First-principles data

formula & symmetry & case & functional & remark & result \\
\hline
Ba4Ni & Fdd2 & - & SG4 & - & density of electronic states g(E) within roughly 0.2 eV on either side of the Fermi level 0.870 states/eV per atom \\
In$_2$Ti$_6$N & P$\bar{3}$m1 & - & hybrid DFT (HSE06) & - & density of electronic states g(E) within roughly 0.2 eV on either side of the Fermi level 0.816 states/eV per atom \\
orthorhombic copper germanide & - & under biaxial strain of +2% in the (001) plane & DFT (LDA) & - & density of electronic states g(E) within roughly 0.2 eV on either side of the Fermi level 0.254 states/eV per atom \\
Al$_2$W$_5$C$_3$ & R$\bar{3}$m & under 5 GPa & DFT-PBEsol & - & density of electronic states g(E) within roughly 0.2 eV on either side of the Fermi level 0.606 states/eV per atom \\
SnIn$_2$Cu$_2$Sb & R3m & - & MS-B86bl & doubtful & density of electronic states g(E) within roughly 0.2 eV on either side of the Fermi level 0.321 states/eV per atom \\
Ga$_3$ZnTi$_2$ & Cmmm & - & hybrid DFT (HSE06) & - & density of electronic states g(E) within roughly 0.2 eV on either side of the Fermi level 0.307 states/eV per atom; Hill-averaged shear modulus G$_H$ 80.88 GPa; polycrystalline Young's modulus (Hill) 197.6 GPa; Voigt-Reuss-Hill Poisson ratio ν$_{VRH}$ 0.222; v$_L$ (polycrystal) 5.809 km s⁻¹; S-wave velocity of the polycrystalline material 3.474 km s⁻¹ \\
InAuNi & Imma & - & DFT (r2SCAN) & - & density of electronic states g(E) within roughly 0.2 eV on either side of the Fermi level 0.441 states/eV per atom \\
ZnCaSr$_4$ & P4/mmm & under biaxial strain of -1.2% in the (001) plane & PBEsol+D3(BJ) & - & density of electronic states g(E) within roughly 0.2 eV on either side of the Fermi level 1.171 states/eV per atom \\